Calculated properties

According to DFT (r2SCAN), C5Hf4Nb (space group I4/m) has a DOS at the Fermi level (SOC included) of 0.19 per eV per atom and a binding energy per atom relative to free atoms (SOC included) of 7.86 eV per atom.
At the DFT (r2SCAN) level, Sc5HfNi6 (space group Immm) shows an imaginary part of the dielectric constant due to interband transitions at 3 eV of 12 and an imaginary part of the dielectric constant due to interband transitions at 5 eV of 12.